Simulation summary

optPBE-vdW predicts that AgLiC2 [P-6m2, hexagonal] has a cell volume per atom of 16.8 Å³/atom.

r2SCAN gives PtCd2O4 [Cmmm, orthorhombic] (using the Ca2PtO4 cell parameters) a bulk modulus B0 of 109 GPa.

vdW-DF-C09 predicts that GaIr2B [Cmcm, orthorhombic] has an electronic density of states near the Fermi level (within about 0.2 eV) of 0.283 states/eV per atom.

MACE-MPA-0 (machine-learned potential) gives Hf5Mg [P-62m, hexagonal] a bulk modulus B0 of 105 GPa.

MACE-MPA-0 (machine-learned potential) predicts that Mg5SSe4 [Immm] has a modulus of rigidity (Hill average) of 43.03 GPa, a Hill-averaged Young's modulus of 105.2 GPa, a νH of 0.223, a polycrystalline P-wave velocity of 5.590 km/s, a polycrystalline transverse sound velocity of 3.339 km/s and a Debye temperature (elastic) of 404.0 K.

PET-OMat-S (machine-learned potential) gives Lu2GeSe [R-3m, rhombohedral] a formation energy of -1.30 eV/atom.

PBEsol+DMFT predicts that Ru2Ge [P63/mmc, hexagonal] has a highest long-lived on-site d-electron moment in the paramagnetic (PM) phase of 0.540 Bohr magnetons, an instantaneous d-shell moment (maximum over sites) of 1.622 Bohr magnetons and a quasiparticle mass enhancement of 1.486.

LDA+SOC predicts that Al3Cu2Ce [P6/mmm, hexagonal] has an electronic density of states near the Fermi level (within about 0.2 eV) of 1.417 states/eV per atom, a largest atomic spin magnetic moment of 0.315 Bohr magnetons and a maximum on-site orbital magnetic moment (absolute value) of 0.317 Bohr magnetons.